First-principles data

Calculations on Cd2ZnTe3 (Cc) with r²SCAN+rVV10 yield a frequency of the highest phonon mode of 190 cm^-1, a highest LO phonon frequency at Γ of 190 cm^-1, an average phonon frequency of 110 cm^-1, a Debye characteristic temperature from the first moment of the phonon spectrum of 211 K, a largest gap in the phonon spectrum of 8 cm^-1 and a zero-point energy (ZPE) of 20.4 meV per atom.